encounter complex for gas-phase conversion of TaH(CH3)2Cl2 and AlH3 into TaH2(CH3)Cl2 and AlH2(CH3) by ligand exchange, 2S+1 = 1 by PBE0-D3(BJ)//ωB97X-D3(BJ) (remark: not checked against measurements) -> enthalpy at 298 K relative to the separated reactants -117.7 kJ/mol
the product complex of the gas-phase ligand exchange Zr(N(CH3)2)4 + AlCl3 → Zr(N(CH3)2)3Cl + Al(N(CH3)2)Cl2, singlet by PW6B95-D3(BJ)//ωB97X-D3(BJ) (remark: not checked against measurements) -> enthalpy at 298 K relative to the separated reactants -278.9 kJ/mol
the product complex of the gas-phase protolysis Mo(CH2CHCH2)4 + HI → Mo(CH2CHCH2)3I + CH3CHCH2, singlet by PBE0-D3(BJ)//ωB97X-D3(BJ) (remark: not checked against measurements) -> enthalpy at 298 K relative to the separated reactants -98.4 kJ/mol
reactant complex of the gas-phase ligand exchange Sc(acac)3 + AlH3 → ScH(acac)2 + AlH2(acac), singlet; acac: acetylacetonate by ωB97M-V//ωB97X-D3(BJ) (remark: not checked against measurements) -> enthalpy at 298 K relative to the separated reactants -103.8 kJ/mol
PtH2(CO)2···AlH2(CH3) product complex formed by gas-phase ligand exchange between PtH(CH3)(CO)2 and AlH3, 2S+1 = 1 by ωB97M-V//ωB97X-D3(BJ) (remark: not checked against measurements) -> enthalpy at 298 K relative to the separated reactants -123.1 kJ/mol
reactant complex for gas-phase abstraction from NbF5 by GeH3 to give NbF4 and GeH3F, calculated as a doublet by PBE0-D3(BJ)//ωB97X-D3(BJ) (remark: not checked against measurements) -> enthalpy at 298 K relative to the separated reactants -17.9 kJ/mol
product complex of the gas-phase reaction Al(CH3CH(CH3)O)(CH3)2 + Si(OH)3(Si(OH)3) → Al(CH3CH(CH3)O)(Si(OH)3)(CH3) + Si(OH)3(CH3), singlet; second reactant: a molecular model of an oxygen vacancy, which is an Si-Si bond; surface modeled: silica by PW6B95-D3(BJ)//ωB97X-D3(BJ) (remark: not checked against measurements) -> enthalpy at 298 K relative to the separated reactants -143.8 kJ/mol
HfH3F···SiH3F product complex formed by gas-phase ligand exchange between HfH2F2 and SiH4, 2S+1 = 1 by PW6B95-D3(BJ)//ωB97X-D3(BJ) (remark: not checked against measurements) -> enthalpy at 298 K relative to the separated reactants 75.3 kJ/mol
reactant complex for gas-phase abstraction from In(CH3)3 by atomic oxygen to give In(CH2)(CH3)2 and OH, multiplicity = 3 by r²SCAN-D4//ωB97X-D3(BJ) (remark: not checked against measurements) -> enthalpy at 298 K relative to the separated reactants -137.6 kJ/mol
reactant complex of the gas-phase reaction Mo(MeCp)(CO)(NO) + Si(NH2)(OSiH3)3 → MoH(NHSi(OSiH3)3)(MeCp)(CO)(NO), singlet; second reactant: a molecular model of an amino group on oxide; surface modeled: silicon oxynitride by PBE0-D3(BJ)//ωB97X-D3(BJ) (remark: not checked against measurements) -> enthalpy at 298 K relative to the separated reactants -174.1 kJ/mol
Pt(CH3)Cl(CO)2···Ga(CH3)2Cl product complex formed by gas-phase ligand exchange between PtCl2(CO)2 and Ga(CH3)3, 2S+1 = 1 by PBE0-D3(BJ)//ωB97X-D3(BJ) (remark: not checked against measurements) -> enthalpy at 298 K relative to the separated reactants -141.7 kJ/mol
reactant-side complex (gas-phase protolysis, HfCl4 + CH3SH → Hf(CH3S)Cl3 + HCl), 2S+1 = 1 by r²SCAN-D4//ωB97X-D3(BJ) (remark: not checked against measurements) -> enthalpy at 298 K relative to the separated reactants -55.9 kJ/mol
product complex of the gas-phase ligand exchange Ir(hfac)(CO)2 + Zn(C2H5)2 → Ir(C2H5)(CO)2 + Zn(C2H5)(hfac), singlet; hfac: hexafluoroacetylacetonate by ωB97M-V//ωB97X-D3(BJ) (remark: not checked against measurements) -> enthalpy at 298 K relative to the separated reactants -56.1 kJ/mol
product complex of the gas-phase ligand exchange Mo((CH3)3CN)2Cl2 + Al(CH3)3 → Mo((CH3)3CN)2(CH3)Cl + Al(CH3)2Cl, 2S+1 = 1 by PBE0-D3(BJ)//ωB97X-D3(BJ) (remark: not checked against measurements) -> enthalpy at 298 K relative to the separated reactants -147.4 kJ/mol
intermediate of the gas-phase protolysis Ti(N(CH3)2)3Cp + HCOOH → Ti(N(CH3)2)2(HCOO)Cp + HN(CH3)2, multiplicity = 1, with the newly formed H-N bond, the pre-existing Ti-N bond and no other reacting bond by PW6B95-D3(BJ)//ωB97X-D3(BJ) (remark: not checked against measurements) -> enthalpy at 298 K relative to the separated reactants -56.0 kJ/mol
the product complex of the gas-phase abstraction MoCp2Cl2 + H → MoCp2Cl + HCl, doublet by PW6B95-D3(BJ)//ωB97X-D3(BJ) (remark: not checked against measurements) -> enthalpy at 298 K relative to the separated reactants -170.3 kJ/mol
reactant complex of the gas-phase protolysis Al(CH3CH(CH3)O)(CH3)2 + CH3CH2OH → Al(CH3CH2O)(CH3)2 + CH3CH(CH3)OH, 2S+1 = 1 by PBE0-D3(BJ)//ωB97X-D3(BJ) (remark: not checked against measurements) -> enthalpy at 298 K relative to the separated reactants -84.8 kJ/mol
product complex of the gas-phase oxygen transfer Rh(MeCp) + N2O → RhO(MeCp) + N2, multiplicity = 3 by r²SCAN-D4//ωB97X-D3(BJ) (remark: not checked against measurements) -> enthalpy at 298 K relative to the separated reactants -284.5 kJ/mol
reactant complex of the gas-phase abstraction ScCp2Cl + SiH3 → ScCp2 + SiH3Cl, calculated as a doublet by r²SCAN-D4//ωB97X-D3(BJ) (remark: not checked against measurements) -> enthalpy at 298 K relative to the separated reactants -44.1 kJ/mol
the product complex of the gas-phase abstraction Rh(Me-amd)(CO)2 + O → Rh(CH3NC(CH2)NCH3)(CO)2 + OH, triplet; Me-amd: N,N'-dimethylacetamidinate by PBE0-D3(BJ)//ωB97X-D3(BJ) (remark: not checked against measurements) -> enthalpy at 298 K relative to the separated reactants -126.3 kJ/mol
pre-reaction complex of the gas-phase abstraction Ta(N(CH3)2)5 + H → Ta(CH3NCH2)(N(CH3)2)4 + H2, calculated as a doublet by ωB97M-V//ωB97X-D3(BJ) (remark: not checked against measurements) -> enthalpy at 298 K relative to the separated reactants -54.8 kJ/mol
encounter complex for gas-phase conversion of RuO(CH3)2F2 and Al(CH3)3 into RuO(CH3)3F and Al(CH3)2F by ligand exchange, 2S+1 = 1 by ωB97M-V//ωB97X-D3(BJ) (remark: not checked against measurements) -> enthalpy at 298 K relative to the separated reactants -57.9 kJ/mol
product complex of the gas-phase ligand exchange WO2Cl2 + Al(N(CH3)2)3 → WO2(N(CH3)2)Cl + Al(N(CH3)2)2Cl, 2S+1 = 1 by PBE0-D3(BJ)//ωB97X-D3(BJ) (remark: not checked against measurements) -> enthalpy at 298 K relative to the separated reactants -252.3 kJ/mol
encounter complex for gas-phase conversion of TiH3I and AlH3 into TiH4 and AlH2I by ligand exchange, 2S+1 = 1 by PBE0-D3(BJ)//ωB97X-D3(BJ) (remark: not checked against measurements) -> enthalpy at 298 K relative to the separated reactants -199.4 kJ/mol